LAK on r²SCAN geometries run on amorphous InGaZnO4 generated with a cooling rate of 3 K/ps, O atom (bonded to 2 Ga and 1 Zn at 1.83 to 1.99 Å), non-defective cell, melt-quench realization 3 (remark: such values missed their lab check; a learned potential made the glass) finished: oxygen-17 quadrupolar coupling C_Q = 3.54 MHz